Computed values

1. Sn3GeO4 (space group I4mm): DFT (LDA) (remark: doubtful: it includes the strain energy of another functional's geometry) ΔE_mix vs. P4/nmm SnO and P4/nmm GeO 6.142 meV atom⁻¹